Computed values

isolated neutral Nb–Pd diatomic system, lowest-lying state found, taken as positive with the positive pole at Pd by scalar-relativistic r2SCAN -> electric dipole moment at an internuclear distance of 0.3 Å 0.87 D, electric dipole moment at an internuclear distance of 0.35 Å -3.23 D, electric dipole moment at an internuclear distance of 0.4 Å -0.68 D, electric dipole moment at an internuclear distance of 0.45 Å -2.12 D, electric dipole moment at an internuclear distance of 0.5 Å -2.04 D, electric dipole moment at an internuclear distance of 0.6 Å -3.22 D
an isolated pair of neutral Br and Hg atoms, lowest electronic state found, positive if the Hg end is positive by scalar-relativistic r2SCAN -> electric dipole moment at an internuclear distance of 1.4 Å -0.74 D, electric dipole moment at an internuclear distance of 1.5 Å -0.59 D, electric dipole moment at an internuclear distance of 1.6 Å -0.41 D, electric dipole moment at an internuclear distance of 1.8 Å 0.04 D, electric dipole moment at an internuclear distance of 2 Å 0.65 D, electric dipole moment at an internuclear distance of 2.2 Å 1.35 D